First-principles data

r2SCAN predicts that a Zn atom (bonded to 4 O; 2.84 Å from the defect) at interstitial H (charge +1; as a hydroxyl; nearest metals Zn at 2.6 Å, Ga at 2.7 Å, In at 2.7 Å, Zn at 2.7 Å and Zn at 2.8 Å) in amorphous InGaZnO4 (cooled at 270 K/ps) (remark: not checked against measurements; a learned potential made the glass; without the cell's charged background, about 0.2 eV higher per unit of positive charge; with the core hole its sign may differ) has a Zn 1s BE shift (initial state only) vs. mean Zn BE of the defect-free film of -0.40 eV and an initial-state ΔBE(Zn 1s) vs. the same atom without the defect of 0.01 eV.